Calculated properties

We ran DFT (PBEsol) on fcc Cu Σ3(111)[1$\bar{1}$0] symmetrical tilt grain boundary with Pt solute (one impurity atom per 0.66 nm²) (remark: only its sign in r2SCAN was checked against measurements) and found that its effect of solute on work of separation, per solute atom, Rice-Wang (positive = cohesion-enhancing, negative = embrittling), ground-state solute site on either fracture surface is -0.13 eV. When B on the Mg site (B$_\text{Mg}$) in MgO in Fm$\bar{3}$m, #225 (defect charge +1, B in a relaxed off-site position, scattering by free carriers excluded, 1e20 defects per cm³) is calculated with HSE06 (partly with r2SCAN force constants) + T-matrix and Boltzmann transport (remark: the same calculation in r2SCAN missed its lab check on dopants that give free carriers), the κ$_L$ (300 K, defect mass perturbation only) is 52.4 W/m·K. When an In atom (neighbours O at 2.09, 2.10, 2.10, 2.14 and 2.23 Å; nearest metal Zn at 2.93 Å; 3.35 Å from the defect) at interstitial H (charge 0; as H on metal; nearest metals Zn at 1.8 Å, Ga at 3.1 Å, Zn at 3.2 Å, In at 3.2 Å and In at 3.3 Å) in a-InGaZnO$_4$ (low density, 5.24 g/cc) is calculated with LAK on r2SCAN geometries (remark: a learned potential made the glass; the isotropic part lacks core polarization; this form is never the stable one in HSE06), the A$_{iso}$(¹¹⁵In) is -18.9 MHz, the ¹¹⁵In hyperfine interaction along the principal axis of weakest coupling is -18.4 MHz, the intermediate-magnitude principal value of the ¹¹⁵In hyperfine tensor is -18.9 MHz and the largest-magnitude principal value of the ¹¹⁵In hyperfine tensor is -19.2 MHz. We ran harmonic transition-state theory on optB88-vdW//rev-vdW-DF2 on the reaction IrCl2* + H* → IrCl* + HCl* on Si-terminated IrSi(011) (axes b < a < c) (remark: the same calculation in rev-vdW-DF2 missed its lab check on barriers) and found that its log10 of the forward rate constant in site⁻¹ s⁻¹ at 200 °C and unit coverages is 2.8, its log10 of the forward rate constant in site⁻¹ s⁻¹ at 300 °C and unit coverages is 4.6, its log10 of the forward rate constant in site⁻¹ s⁻¹ at 400 °C and unit coverages is 6.0 and its log10 of the site-normalized backward rate constant in s⁻¹ at unit coverages, 300 °C is 9.6. We ran rev-vdW-DF2 on an adsorbed F atom on the Pt(111) surface (least strongly bound atom of the F adlayer (10.6 nm⁻², 5 per cell), lowest-energy site, other adatoms remaining on the surface) and found that its vertical offset of F above the highest atoms of the clean substrate is 1.49 Å, its shortest F–Pt distance is 2.26 Å, its distance from F to its nearest F neighbor in the adlayer is 2.95 Å and its atoms-in-molecules (AIM) charge of fluorine is -0.49 e. We ran PBE0-D3(BJ)//ωB97X-D3(BJ) on the gas-phase reaction HfCl4 + cyclo[CH2SiH2CH2SiH2] → Hf(CH2SiH2CH2SiH2Cl)Cl3 (second reactant: a molecular model of a carbosilane ring of two Si; surface modeled: a low-k organosilicate) (remark: not checked against measurements; the new group bends back onto the metal, which a surface may not allow; the bond is only partly broken in the product) and found that its 298 K reaction enthalpy is -20.9 kJ mol⁻¹. We ran transition-state theory on rev-vdW-DF2//r2SCAN+rVV10 on the etch step SF6(g) → 3 F (each on 1 Ir) + SF3 (near the surface, with no covalent bond to it), where the SF3 is held as a cation (SF6 breaking its S-F bond) on bare Ir(111) (1.02 nm² cell) (remark: not checked against measurements; a structure isn't fully relaxed) and found that its log10 of the gas-surface reaction rate per open site in s⁻¹ at 1 Torr and 25 °C, gas phase as the initial state is -1.6, its log10 of the gas-surface reaction rate per open site in s⁻¹ at 1 Torr and 250 °C, gas phase as the initial state is 0.9, its log10 of the gas-surface reaction rate per open site in s⁻¹ at 1 Torr and 600 °C, gas phase as the initial state is 2.5, its log10 of the kinetic constant in s⁻¹ for the adsorbed molecule passing over the barrier at 25 °C is 6.1 and its log10 of the kinetic constant in s⁻¹ for the adsorbed molecule passing over the barrier at 250 °C is 9.5. We ran r2SCAN+rVV10//rev-vdW-DF2 on CHNH* → CNH* + H* on Co/Si-terminated CoSi$_2$(110) (remark: not checked against measurements) and found that its reaction energy for separately adsorbed reactants and products is 0.77 eV.